amorphous SiO2 with 4.1 F per nm², O atom (in C4H12HfO4; bonded to C and Hf, and to Si of the surface) of reacted Hf(OMe)4 (split into C3H9HfO3 (on O) and CH3O (on Si)), coverage 0.69 per nm² by PBEsol ΔSCF on r²SCAN+rVV10 geometries (remark: not checked against measurements; one small patch, and a learned potential made the glass; the surface is metastable, as it has a lower form; other products may be lower) -> E_B(O 1s) − E_B(O 1s of O bonded to C and Hf in Hf(OMe)4 gas) 1.86 eV